Simulation summary

## gaseous In(O2CH)3, name: tris(formato)indium
r2SCAN-D4//ωB97X-D3(BJ) results
remark: not checked against measurements
ionization energy without geometry relaxation: 10.31 eV
adiabatic ionization energy (AIE) including structural rearrangement of the cation: 10.12 eV
adiabatic electron affinity EA_ad: 1.37 eV
anion vertical electron detachment energy (VEDE): 3.19 eV

## an isolated pair of neutral Li and Cs atoms, lowest electronic state found, spin-unrestricted
scalar-relativistic MP2 results
remark: unlike r2SCAN's
excess of α over β electrons at an interatomic distance of 1 Å: 0.00
excess of α over β electrons at an interatomic distance of 1.1 Å: 0.00
excess of α over β electrons at an interatomic distance of 1.2 Å: 0.00
excess of α over β electrons at an interatomic distance of 1.3 Å: 0.00
excess of α over β electrons at an interatomic distance of 1.4 Å: 0.00
excess of α over β electrons at an interatomic distance of 1.5 Å: 0.00

## COH/HfN(100) with mixed Hf/N termination
r2SCAN+rVV10//rev-vdW-DF2 results
remark: the same calculation in rev-vdW-DF2 missed its lab check; the program warned about an electronic state
E_f [CH4(g)/H2O(g)/H2(g) reference]: 2.68 eV

## gas-phase reaction Ta(NEt2)5 + HF → TaF(NEt2)4 + HNEt2
PBE0-D3(BJ) results
remark: not checked against measurements
heat of reaction at 298 K (ΔH, negative if exothermic): -119.2 kJ/mol
reaction entropy at a temperature of 298 K and a pressure of 1 bar: 69 J/(mol K)